Simulation summary

## clean (0001) surface of ruthenium, band of the Mo-Cl stretch of Cl bonded to Mo and Ru (mixed with the Ru-Cl stretch of Cl bonded to Mo and Ru; one mode per cell) at the reacting site after the step MoO2Cl2 → MoOCl2* + O*, 1.0 nm² cell
rev-vdW-DF2 results
remark: such values missed their lab check in r2SCAN+rVV10; the product may have lower forms
harmonic vibrational frequency: 307 cm^-1

## amorphous MoO3 with 4.1 OH per nm² (a model of molybdenum's native oxide), carrying the product of Mo(CO)6 → Mo(CO)5* + CO, H2 adsorbed, 1.46 nm² cell
rev-vdW-DF2//r2SCAN+rVV10 results
remark: not checked against measurements; one patch of a glass that a learned potential made; the precursor's own reaction is doubtful
molecular adsorption energy (negative if bound): -0.12 eV

## low-density amorphous InGaZnO$_{4}$ (5.24 g/cm³), Ga atom (bonded to 5 O; 3.73 Å from the defect) at an O vacancy holding two H (charge 0; as two H on metals; the missing O was bonded to 2 In and 2 Zn; nearest metals In at 1.9 Å, In at 2.2 Å, Zn at 2.3 Å, Zn at 2.3 Å and Ga at 3.4 Å)
r2SCAN results
remark: not checked against measurements; a learned potential made the glass; with the core hole its sign may differ
Ga 1s binding energy shift without final-state effects, relative to the Ga average in the defect-free film: -0.03 eV
change in the atom's initial-state Ga 1s binding energy on introducing the defect: 0.09 eV

## a-In–Ga–Zn–O with cation ratio In:Ga:Zn = 1:3:2, Ga atom (bonded to 4 O; 3.21 Å from the defect) at interstitial H (charge +1; as a hydroxyl; nearest metals Ga at 2.4 Å, Zn at 2.5 Å, Ga at 2.9 Å, In at 3.0 Å and In at 3.0 Å)
r2SCAN results
remark: not checked against measurements; a learned potential made the glass; without the cell's charged background, about 0.2 eV higher per unit of positive charge; with the core hole its sign may differ
Ga 1s binding energy shift without final-state effects, relative to the Ga average in the defect-free film: 0.06 eV
change in the atom's initial-state Ga 1s binding energy on introducing the defect: 0.03 eV

## shorted SrRuO$_{3}$(001)/BaTiO$_{3}$(001)/SrRuO$_{3}$(001) MFM stack (tetragonal P4mm ferroelectric, SrO electrode termination), 17 cation planes thick, ending in TiO2, cubic perovskite SrRuO3 strained to fit the film, abrupt single-domain model, with Zr in place of all the outermost cations at its top interface, polarized away from the top interface, planes counted from the interface that the polarization points away from
r2SCAN+rVV10 results
remark: not checked against measurements
LDOS at E$_{F}$ (cation plane 1): 0.013 per eV per cation
LDOS at E$_{F}$ (cation plane 2): 0.00076 per eV per cation
LDOS at E$_{F}$ (cation plane 3): 0.00050 per eV per cation
LDOS at E$_{F}$ (cation plane 4): 1.2e-05 per eV per cation
LDOS at E$_{F}$ (cation plane 5): 2.4e-05 per eV per cation
LDOS at E$_{F}$ (cation plane 6): 4.1e-07 per eV per cation

## N on O's site in amorphous In-Ga-Zn oxide (In:Ga:Zn = 3:1:1), at an O site originally bonded to Zn at 1.91 Å, Zn at 1.94 Å, In at 2.10 Å, Fermi level at the conduction band minimum, against ½N2 and ½O2
DD-PBE0 results
remark: a learned potential made the glass; not checked against measurements, and a related check on crystals missed; one site in one model; may include the glass's own relaxation
energy of formation for charge state -1: 3.99 eV

## β-Si3N4(0001) with 6.0 NH2 and 6.0 NH per nm², band of the skeletal bend at C bonded to three C and Hf (mixed with the C-C stretch of CH3 bonded to C; skeletal bend at CH bonded to two C and Hf; the higher in wavenumber of 2 such; 4 modes per cell) at the reacting site after the step N-H* + Hf(MeCp)2Me(OMe) → N-Hf(MeCp)2(OMe)* + CH4, 1.5 nm² cell
rev-vdW-DF2 results
remark: not checked against measurements; the product may have lower forms; less sure, as it couples to atoms that were held
IR band intensity per simulation cell (electric field along the surface normal): 1.9 km/mol

## surface reaction SiH$_{3}$SiH$_{2}$SiH$_{2}$_ads → SiH$_{3}$SiH$_{2}$_ads + SiH$_{2}$_ads at the Co/Si-terminated (100) surface of CoSi
rev-vdW-DF2 results
remark: this method missed its lab check; an adsorbate has partly split; only an estimate, as no saddle converged
activation barrier relative to the adsorbed reactant: 0.61 eV

## a-In-Zn-O (cation ratio In:Zn = 2:1), O atom (bonded to 3 In and 1 Zn; 3.30 Å from the defect) at interstitial H (charge -1; as a hydroxyl; nearest metals In at 2.5 Å, Zn at 2.6 Å, In at 2.7 Å, In at 2.9 Å and In at 2.9 Å)
r2SCAN results
remark: not checked against measurements; a learned potential made the glass; it may ionize in a larger cell; metals trap two of the electrons, and in HSE06 such forms are almost never as stable as charge +1; includes a lasting rearrangement of the glass; without the cell's charged background, about 0.2 eV higher per unit of positive charge; with the core hole its sign may differ
O 1s binding energy shift without final-state effects, relative to the O average in the defect-free film: 0.26 eV
change in the atom's initial-state O 1s binding energy on introducing the defect: 0.01 eV

## Br⁺ fragment ion production via e⁻ + BClBr → BCl + Br⁺ + 2e⁻ in the gas phase
CCSD(T)//ωB97X-D3(BJ) results
remark: not checked against measurements
thermodynamic energy threshold E$_{thr}$ at 0 K: 14.19 eV

## (In + Sb)-doped rutile TiO$_{2}$ (8-f.u. cell, Ti sites substituted with 2 In and 2 Sb), lowest arrangement found, stress-free, space group C2/m
r2SCAN+rVV10 results
remark: not checked against measurements
average bond length at the Ti sites: 1.963 Å
shortest Ti bond length: 1.888 Å
CN_eff(Ti): 5.8
largest titanium shift from the ideal position: 0.07 Å
average bond length at the In sites: 2.123 Å
shortest In bond length: 2.122 Å

## ZrSi2 (space group Cmcm), (110) surface, outer planes as cut: Si/Si/Zr/Zr at depths of 0.0/0.7/1.2/2.0 Å, axes: 3.7 × 14.8 × 3.7 Å
r2SCAN+rVV10//rev-vdW-DF2 results
remark: not checked against measurements
E$_{vac}$ − E$_{F}$: 4.87 eV
experiment: ZrSi2 (Cmcm): work function 3.9 eV (approximate mid-value of reported values)

## fcc Ir (space group Fm-3m), Sb on Ir's site
PBEsol results
remark: this method missed its lab check
diagonal component of the isotropic elastic dipole tensor, P$_{11}$ = P$_{22}$ = P$_{33}$ (positive for lattice expansion): 12.1 eV

## parallel bilayer of SnS2 on GaS in AbbA AbC stacking, sites lettered from the bottom, anions in capitals, strained to a common lattice
r2SCAN+rVV10 results
remark: not checked against measurements
interlayer sliding energy relative to the AbbA BcA registry: 66.24 meV per unit cell
interlayer distance between facing atomic planes: 3.781 Å
dipole potential step (upper vacuum relative to lower vacuum): -17.5 mV

## single gas-phase pair of neutral Kr and Cd atoms, lowest electronic state found, head-on collision, by centre-of-mass energy
scalar-relativistic PBE0 results
remark: not checked against measurements
minimum internuclear distance at a collision energy of 1000 eV: 0.670 Å
minimum internuclear distance at a collision energy of 3000 eV: 0.4733 Å

## m-zirconium dioxide, zirconium–oxygen divacancy (VZr–VO), charge -1, spin 1/2, on the O site with 3 Zr at a mean 2.09 Å, about C1 symmetry, nucleus: Zr with 7 O at 2.05 to 2.27 Å, 4.63 Å from the atom with the most spin
r2SCAN on HSE06 geometries results
remark: this charge is never the stable one; the isotropic part is numerically unsure by about 3 MHz; the isotropic part lacks core polarization; in a test radical the isotropic part was over 25% off the all-electron value
isotropic component of the ⁹¹Zr hyperfine tensor: -2.45 MHz

## Hf2CuGe4 (space group Cmcm), r2SCAN structure, axes c < a < b
LAK + Boltzmann transport with a constant mean free path results
remark: not checked against measurements
transverse orbital magnetoresistance Δρ/ρ at Bλ = 100 T nm (averaged over three axes): 3.9 %
transverse orbital magnetoresistance Δρ/ρ at Bλ = 1000 T nm (averaged over three axes): 86 %
orbital Δρ$_{∥}$/ρ$_{0}$ averaged over three axes at Bℓ = 100 T·nm: 2.0 %
orbital Δρ$_{∥}$/ρ$_{0}$ averaged over three axes at Bℓ = 1000 T·nm: 25 %

## H at the Σ7 (321) symmetric tilt boundary with a [-111] tilt axis in fcc copper, interstitial, 1.05 solute atoms per nm²
LAK + Landauer transport results
remark: the same calculation in r2SCAN missed its lab check on pure metals' clean boundaries; may not be converged
impurity-induced excess boundary resistance (resistance × area): 0.028 fΩ m²
specific resistance: 0.190 fΩ m²
electron reflection coefficient R (mean): 17.9 %
Landauer conductance divided by cross-sectional area: 0.9382 ×10¹⁵ S/m²

## the reaction Ni(iPr-dad)2* → Ni(CH3CH(CH3)NCHCHNC(CH3)CH3)(iPr-dad)* + H* on Ni/Si-terminated NiSi(111) precovered with 13.0 Si per nm², 1.54 nm² cell, iPr-dad: 1,4-diisopropyl-1,4-diazabutadiene
r2SCAN+rVV10//rev-vdW-DF2 results
remark: the same calculation in rev-vdW-DF2 missed its lab check on clean surfaces' barriers; the search may have missed a lower arrangement of the layer; it binds differently on the clean surface; the clean surface's cell may differ in width
transition-state destabilisation relative to the clean surface, both energies referenced to the gas (positive = less stable): 0.88 eV

## cubic gallium(III) arsenide, P dopant on a Ga site (PGa), charge +1, spin 1/2, about C3v symmetry, nucleus: As with 4 Ga at 2.45 to 2.46 Å, 3.99 Å from the atom with the most spin, mean of 6 alike
r2SCAN on HSE06 geometries results
remark: the isotropic part lacks core polarization; in a test radical the isotropic part was over 25% off the all-electron value
isotropic part of the ⁷⁵As hyperfine interaction: 45.9 MHz
⁷⁵As anisotropic hyperfine constant b (A∥ = a + 2b): 3.42 MHz

## Al_W defect 1.2 Å beneath the Si-terminated surface of tetragonal WSi$_{2}$(112)
r2SCAN+rVV10 on rescaled rev-vdW-DF2 geometries results
remark: the same calculation in rev-vdW-DF2 missed its lab check on pure metals
energy to replace one tungsten atom with aluminum using the elemental solids as reservoirs: 2.31 eV
E$_{segr}$ from a like site at 5.1 Å depth to this site (negative if exothermic): -0.15 eV

## AlN (wurtzite), Zn content 16.7% and Ti content 16.7% of cation sites, (0001) film at -2% biaxial strain, one quasi-random Al32Zn8Ti8N48 cell, single domain
r2SCAN+rVV10 results
remark: this method missed its lab check
piezoelectric charge constant d$_{33}$,f of a clamped film, perpendicular to the film plane: 3.11 pm/V

## a-SiO$_{2}$ (4.1 OH/nm²), reaction O-H* + Ru(acac)3 → O-Ru(acac)2* + Hacac (Ru(acac)3 = tris(acetylacetonato)ruthenium) at a full inhibitor layer of bis(dimethylamino)dimethylsilane (bound by SiMe2(NMe2)2 + H* → SiC4H12N* + C2H7N; 2.1 per nm²), less one molecule per cell,, 1.45 nm² cell, gas at 10 Pa
transition-state theory on r2SCAN+rVV10 results
remark: not checked against measurements; one patch of a glass that a learned potential made; the reference layer relaxed to a lower form; the slab has a lower form; with estimated vibrations
log10 of the desorption rate constant of the gaseous product in s⁻¹ at 250 °C: 6.8
base-10 logarithm of the reactive sticking coefficient, 250 °C: -11.2

## gas-phase silylation reaction CuCl + SiHCl$_{3}$ → Cu(SiCl$_{3}$) + HCl
PW6B95-D3(BJ)//ωB97X-D3(BJ) results
remark: not checked against measurements
ΔH‡ (298 K, singlet path, vs. separated reactants): 79.6 kJ/mol

## fluorine incorporated in place of oxygen in an amorphous oxide of In, Ga and Zn in the atomic ratio 2:2:1
DD-PBE0 results
remark: a learned potential made the glass; not checked against measurements; some sites trap no further electrons; some of its traps are shallow in r2SCAN, and may ionise in a larger cell
σ[ε(+1/-1)], site-to-site: 0.25 eV

## W_5/β-Mo$_{2}$N(001) (bare surface), lowest heaped or upright form
PBEsol results
shortest W-W distance in the cluster: 2.44 Å
minimum distance to surface N atoms: 2.03 Å
overall charge state of the cluster from Bader charge analysis: 0.53 e
μ$_{spin}$(cluster), Hirshfeld: 0.0 μ_B
energy to detach the cluster from the support with its shape held frozen (positive if bound): 14.34 eV

## monoclinic hafnia (space group No. 14), Lu dopant on a Hf site (LuHf), in its lowest form at each charge
r2SCAN results
remark: not checked against measurements
ΔV$_{rel}$ (q = -1, E$_{F}$ = E$_{V}$): 5.6 Å³
relaxation volume of the defect with charge -1, electron chemical potential at the CBM: 4.7 Å³
dE_f/dε_∥ ((001) biaxial strain, tension positive, charge state -1, E$_{F}$ = E$_{VBM}$): -115 meV/%
formation energy strain slope, uniaxial tension ∥ [100], q = -1, E$_{F}$ − E$_{VBM}$ = 0: -68 meV/%

## ReCl$_{4}$ → ReCl$_{3}$ + Cl (gas phase)
B2GP-PLYP-D3(BJ)//ωB97X-D3(BJ) results
remark: not checked against measurements
energy required to break the bond at T = 0 K: 3.33 eV

## cation–anion codoped Pca2₁ ZrO$_{2}$ (Y on 6.25% of cation sites, F on 3.12% of anion sites), stress-free, one quasi-random Zr30Y2O62F2 cell
r2SCAN+rVV10 results
unit-cell volume per cation site: 34.28 Å³
mean polar shift of the anions from ideal fluorite positions: 0.285 Å

## Si$_{0.5}$Ge$_{0.5}$(100)-(2×1), initially with one H on each dimer atom, in which 6.5 H per nm² have been swapped for I, 1.23 nm² cell
r2SCAN+rVV10 results
remark: one random arrangement of the alloy
mean Bader charge before modification of surface Si bonded to 1 I of the added atoms: 0.86 e
post-modification mean Bader charge of surface Si bound to 1 added I: 0.67 e
average intact back-bond distance to Ge and Si prior to modification, for surface Si subsequently coordinated by 1 added I: 2.398 Å
average intact back-bond distance to Ge and Si on the modified surface, for surface Si coordinated by 1 added I: 2.385 Å

## gaseous RuBr(CO)3⁺, singlet, cation of: bromotricarbonylruthenium
ωB97X-D3(BJ) results
largest C–Ru–C bond angle: 91 °

## S-decorated O vacancy near the interface of amorphous Al$_{2}$O$_{3}$ on amorphous InGa$_{3}$Zn$_{2}$O$_{8}$, 0.7 Å into the amorphous Al2O3 from interface 1
r2SCAN results
remark: one site in one model; a metastable level in HSE06; the glass itself may hold the carrier; includes a wider rearrangement of the stack; the same calculation in HSE06 missed its lab check
ε(+1/0) − E$_{VBM}$, a-InGa$_{3}$Zn$_{2}$O$_{8}$: 0.40 eV